DFT results

When YWN₃ in R3c, rhombohedral (uniaxial strain ∥ [112̄0]: -3%) is calculated with r2SCAN meta-GGA, the lattice parameter along the a axis is 5.582 Å, the lattice parameter c is 13.90 Å, the theoretical density is 8.584 g cm⁻³, the avg. NN distance r_NN is 1.953 Å, the minimum distance from W to its nearest neighbors is 1.830 Å and the longest W bond length in the first coordination shell is 1.905 Å. When Mn3Fe in Pm-3m is calculated with DFT (PBEsol), the formation energy per atom is 0.0 eV atom⁻¹. When ditungsten boride in I4/mcm, tetragonal (uniaxial strain ∥ [100]: +3%) is calculated with PET-OMAD-S (machine-learned potential), the E(ε) − E(0) is 12.96 meV per atom and the σ_uniaxial (tensile > 0) is 11.21 GPa. We ran WC on Li₂Ta₂SeS₃ in P3m1, trigonal and found that its formation energy per atom is -1.3 eV atom⁻¹. We ran HSE06 hybrid DFT on CsRb₂KH₄ in P4/mmm, tetragonal and found that its bulk elastic modulus is 12 GPa. We ran r2SCAN meta-GGA on HfSnO₄ in C2/c, monoclinic and found that its volume is 11 Å³/atom. We ran HSE06 hybrid DFT on ScCdGaAl in Pmmm, orthorhombic and found that its bulk elastic modulus is 80 GPa. When SrRh2Sn2 in Fmmm is calculated with r2SCAN+rVV10, the volume is 22 Å³/atom. When MgHg₄STe₄ in I4̄m2, tetragonal (P = 4.5 GPa) is calculated with HSE06 hybrid DFT, the calculated direct gap E_g,dir is 0.725 eV. We ran HSE06 hybrid DFT on ScZrIr₂ in C2/m, monoclinic and found that its calculated energy gap is 0.0 eV. We ran optB88-vdW on BaRh2GeP in I4mm and found that its formation energy per atom is -0.9 eV atom⁻¹. We ran MACE-MPA-0 (machine-learned potential) on TaRuPt₄ in F4̄3m, cubic (remark: without LO-TO splitting) and found that its ω_max(Γ) is 266 cm^-1.